Simulation summary

[r2SCAN+rVV10//rev-vdW-DF2] Ta(CH3)3Cl2(a) → Ta(CH2)(CH3)2Cl2(a) + H(a) on the Si-terminated (10-12) face of TaSi2 (remark: this method puts whole depositions too far uphill): reaction energy (each species adsorbed separately) = -0.77 eV
[rev-vdW-DF2] ring-opening reaction of cyclo[C(CHC)CHCHCHCH]* to adsorbed CHCHCHC(CH)CHC over Ru(0001) (remark: not checked against measurements): reaction energy (each species adsorbed separately) = 0.29 eV
[optB88-vdW//rev-vdW-DF2] reaction CH3NCH2* → CH3NCH* + H* on Si-terminated ZrSi2(021) (axes c < a < b) (remark: not checked against measurements): reaction energy (each species adsorbed separately) = -0.30 eV
[RPBE//r2SCAN+rVV10] GaF3(01-12) at its fivefold site, ligand transfer F* + BCl3 → Cl* + BFCl2, which hands Cl to a top Ga atom (originally bonded to 5 F), 2.01 nm² cell (remark: not checked against measurements; the ligand ends on another atom): reaction energy (from the separated reactants to the separated products) = -0.66 eV, desorption energy of the gaseous product = -0.91 eV
[rev-vdW-DF2//r2SCAN+rVV10] TiN (100), bare, reaction [C2H6N]* + Ru(C6H6)(chd) → [C2H6N]Ru(C6H6)* + chd (Ru(C6H6)(chd) = (benzene)(1,3-cyclohexadiene)ruthenium) at a full inhibitor layer of bis(dimethylamino)dimethylsilane (bound by SiMe2(NMe2)2 → SiC4H12N* + C2H6N*; 1.1 per nm²), 1.78 nm² cell (remark: not checked against measurements; a spectator ligand has slipped on or left its metal): reaction energy (from the separated reactants to the separated products) = 0.39 eV
[optB88-vdW//rev-vdW-DF2] elementary step Ta(NH2)F2* → Ta(NH)F2* + H* on the N-terminated (10-11) surface of ε-phase TaN (remark: this method puts whole depositions too far uphill): reaction energy (each species adsorbed separately) = -1.13 eV
[optB88-vdW//r2SCAN+rVV10] non-crystalline HfO2 with 6.7 surface OH groups per square nanometer, reaction [C6H13S]* + HfCl4 → Cl* + [C6H13S]HfCl3 at a full inhibitor layer of hexanethiol (bound by HexSH + OH* → C6H13S* + H2O; 4.2 per nm²), less one molecule per cell,, 1.19 nm² cell (remark: not checked against measurements; one patch of a glass that a learned potential made; the separated products may be too high): reaction energy (from the separated reactants to the separated products) = 0.44 eV
[optB88-vdW//rev-vdW-DF2] the reaction cyclo[CH(SiI2)CHCHCHCH]* → cyclo[CH(SiI)CHCHCHCH]* + I* on Si-terminated CoSi2(111) (remark: not checked against measurements): reaction energy (each species adsorbed separately) = -0.36 eV
[r2SCAN+rVV10//rev-vdW-DF2] the reaction MoCl2* → MoCl* + Cl* on Mo(110) precovered with 5.3 C per nm², 1.12 nm² cell (remark: this method puts whole depositions too far uphill; the surface itself rearranges; the layer rearranges into a higher form than its reference, and a lower one may exist; the layer has a lower arrangement that the search missed): reaction energy (each species adsorbed separately) = -0.85 eV
[rev-vdW-DF2] the reaction BN* → B* + N* on Si-terminated MnP-type RhSi(011) (axes b < a < c) (remark: not checked against measurements): reaction energy (each species adsorbed separately) = 2.08 eV
[r2SCAN+rVV10] otherwise H-terminated Si(001)-(2×1), reaction Cl* + H* → HCl(g) (recombinative desorption) with one atom from each of two neighbouring top atoms that aren't dimerised (SiH-Cl and GeH-H), 2.36 nm² cell (remark: not checked against measurements): reaction energy (to the separated products) = 0.79 eV, reaction energy (to the adsorbed products, before desorption) = 0.65 eV, desorption energy of the gaseous product = 0.14 eV
[r2SCAN+rVV10//rev-vdW-DF2] splitting of surface-bound MoCl4 into surface-bound MoCl3 and one chlorine adatom on the (001) face of beta-Mo2N terminated by molybdenum and nitrogen (remark: this method puts whole depositions too far uphill; may include the slab's own magnetism): reaction energy (each species adsorbed separately) = 0.51 eV
[r2SCAN+rVV10] non-crystalline Al2O3 with 7.2 surface OH groups per square nanometer, reaction OH* + MeSO3H → O3SMe* + H2O (MeSO3H = methanesulfonic acid), 1.11 nm² cell (remark: not checked against measurements; one patch of a glass that a learned potential made; the slab has a lower form): reaction energy (from the separated reactants to the adsorbed products) = -1.77 eV, reaction energy (from the separated reactants to the separated products) = -0.35 eV, desorption energy of the gaseous product = 1.42 eV
[r2SCAN+rVV10//rev-vdW-DF2] SiHF(ads) → SiH(ads) + F(ads) on tetragonal MoSi2(110) (Mo/Si termination) (remark: not checked against measurements): reaction energy (each species adsorbed separately) = 0.33 eV
[rev-vdW-DF2] elementary step CH2CO* + * → CHCO* + H* on Ni(111) (remark: not checked against measurements): reaction energy (each species adsorbed separately) = -0.42 eV
[rev-vdW-DF2//r2SCAN+rVV10] bare W(110), reaction [C2H6N]* + HfCp2Cl2 → Cl* + [C2H6N]Hf(C5H5)2Cl (HfCp2Cl2 = dichlorobis(cyclopentadienyl)hafnium) at a full inhibitor layer of bis(dimethylamino)dimethylsilane (bound by SiMe2(NMe2)2 → SiC4H12N* + C2H6N*; 1.3 per nm²), 1.48 nm² cell (remark: not checked against measurements): reaction energy (from the separated reactants to the adsorbed products) = -0.01 eV, reaction energy (from the separated reactants to the separated products) = 0.77 eV
[optB88-vdW//rev-vdW-DF2] reaction iPr-dad* → CH3CH(CH3)NCHCH* + CH3CH(CH3)N* on Si-terminated NiSi2(111), iPr-dad: 1,4-diisopropyl-1,4-diazabutadiene (remark: not checked against measurements): reaction energy (each species adsorbed separately) = 0.35 eV
[RPBE//rev-vdW-DF2] the reaction HCOOH* → COOH* + H* on Ir(211) (remark: not checked against measurements): reaction energy (each species adsorbed separately) = -0.99 eV
[r2SCAN+rVV10] β-Si3N4(0001) with 6.0 OH/nm² and 6.0 NH/nm², reaction O-H* + SiMe2(NMe2)2 → O-SiMe2(NMe2)* + HNMe2 (SiMe2(NMe2)2 = bis(dimethylamino)dimethylsilane), 1.50 nm² cell (remark: not checked against measurements; the slab has a lower form): reaction energy (from the separated reactants to the adsorbed products) = -1.96 eV, reaction energy (from the separated reactants to the separated products) = -1.10 eV, desorption energy of the gaseous product = 0.86 eV
[r2SCAN+rVV10] amorphous SiO2 with 4.1 OH per nm², reaction O-H* + Hf(NEtMe)4 → O-Hf(NEtMe)3* + HNEtMe (Hf(NEtMe)4 = tetrakis(ethylmethylamido)hafnium) at a full inhibitor layer of trimethoxy(propyl)silane (bound by Si(nPr)(OMe)3 + H* → SiC5H13O2* + CH4O; 2.8 per nm²), less one molecule per cell,, 1.45 nm² cell (remark: not checked against measurements; one patch of a glass that a learned potential made; the slab has a lower form): reaction energy (from the separated reactants to the adsorbed products) = -1.54 eV, reaction energy (from the separated reactants to the separated products) = -0.74 eV
[optB88-vdW//rev-vdW-DF2] reaction AlH3(N(CH3)3)* → AlH2(N(CH3)3)* + H* on Al-terminated γ-TiAl(110) (remark: this method puts whole depositions too far uphill): reaction energy (each species adsorbed separately) = -0.24 eV
[r2SCAN+rVV10//rev-vdW-DF2] the reaction cyclo[CH2CH2CH2CHCH]* → cyclo[CH2CH2CHCHCH]* + H* on Al-terminated RuAl(100) (remark: not checked against measurements): reaction energy (each species adsorbed separately) = 0.28 eV
[RPBE//r2SCAN+rVV10] bare Si(001)-2×1 surface, reaction NH3(g) → NH2* + H* (dissociative adsorption; NH2 goes to the Si atom and H to the Ge atom) at neighbouring atoms of two dimers in one row (bare Si and bare Ge), 2.36 nm² cell (remark: not checked against measurements; a state with two lone dangling bonds may have a lower, spin-polarized form): reaction energy (from the separated reactants to the product) = -0.88 eV
[r2SCAN on r2SCAN+rVV10 geometries] porous organosilicate glass (SiCOH) with a CH3:Si ratio of 2:3 (Si27C18O45H54 model), reaction Si-O + H2 → Si-H + H-O of one molecule with one Si-O bond, at one 1.62 Å bond picked as typical, with the attacked Si bonded to 3 O and 1 C, and the leaving O to 2 Si at an angle of 139° to the bond (remark: the same calculation in r2SCAN+rVV10 missed its lab check on reaction energies; the glass is a bond-switching model): reaction energy (from the free gas and the empty glass, negative if favourable) = 1.33 eV
[optB88-vdW//rev-vdW-DF2] reaction Al(acac)(CH3)* → Al(acac)* + CH3* on Al/Ni-terminated NiAl(110), acac: acetylacetonate (remark: this method puts whole depositions too far uphill): reaction energy (each species adsorbed separately) = 0.78 eV
[RPBE//rev-vdW-DF2] CH3CHC(a) → CH2CHC(a) + H(a) on the Si-terminated (110) face of Mo3Si (remark: not checked against measurements): reaction energy (each species adsorbed separately) = 0.47 eV
[rev-vdW-DF2] CH3CH2CHC(a) → CH3CHCHC(a) + H(a) on the Si-terminated (10-12) face of NbSi2 (remark: not checked against measurements): reaction energy (each species adsorbed separately) = -0.20 eV
[rev-vdW-DF2] surface reaction AlH(CH3)2Br_ads → AlH(CH3)Br_ads + CH3_ads on Al3Ti(110), Al termination (remark: this method puts whole depositions too far uphill): reaction energy (each species adsorbed separately) = -0.06 eV
[HSE06-D3(BJ)//r2SCAN+rVV10] non-crystalline Ta2O5 with 4.7 surface OH groups per square nanometer, reaction [C5H7O2]* + MoCl5 → Cl* + [C5H7O2]MoCl4* at a full inhibitor layer of acetylacetone (enol) (bound by Hacac + OH* → C5H7O2* + H2O; 3.1 per nm²), less one molecule per cell,, 1.27 nm² cell (remark: not checked against measurements; in the adsorbed product the ligand only bridges to the surface; one patch of a glass that a learned potential made; the slab has a lower form): reaction energy (from the separated reactants to the adsorbed products) = -1.03 eV
[HSE06-D3(BJ)//r2SCAN+rVV10] hydroxylated wurtzite ZnO(0001), OH_br density = 5.6 nm⁻² (br = bridging), reaction OH* + aniline → NHPh* + H2O (surface group's replacement), 1.08 nm² cell (remark: not checked against measurements; the polar slab has an unscreened field; the product isn't quite the equation's): reaction energy (from the separated reactants to the separated products) = -0.02 eV, reaction energy (from the separated reactants to the adsorbed products, before desorption) = -1.42 eV, desorption energy of the gaseous product = 1.40 eV
[rev-vdW-DF2] the reaction ZnI* + H* → Zn* + HI* on Cu(111) (remark: this method puts whole depositions too far uphill): reaction energy (each species adsorbed separately) = 1.41 eV
[rev-vdW-DF2//r2SCAN+rVV10] model native oxide of Cu: Cu2O(100), bridging OH coverage 5.6 per nm², reaction O-H* + MoCl5 → O-MoCl4* + HCl at a full inhibitor layer of acetic acid (bound by AcOH + OH* → C2H3O2* + H2O; 5.6 per nm²), less one molecule per cell,, 1.43 nm² cell (remark: not checked against measurements; the separated products may be too high): reaction energy (from the separated reactants to the separated products) = -0.52 eV